First-principles data

At the HSE06 hybrid DFT level, C8H14N6S2Zn [P-1] shows a calculated minimum direct band gap of 2.66 eV and a calculated band gap in the presence of spin-orbit coupling of 2.51 eV.

According to r2SCAN meta-GGA, BaCuF8Sr2 [P-1] has an effective electron mass at 6° to the [1−10] direction of 27 m_0 and an effective mass of electrons at an angle of 9° to the normal of the ab plane of 45 m_0.

At the r2SCAN meta-GGA level, AgIn2Zn2 [C2/c] shows a ⟨V_Bader⟩(Ag) of 20.1 Å3, a ⟨V_Bader⟩(Zn) of 17.4 Å3 and a ⟨V_Bader⟩(In) of 23.1 Å3.

According to r2SCAN meta-GGA, PdSr2 [Pnma] has a density of electronic states at εF of 0.38 per eV per atom.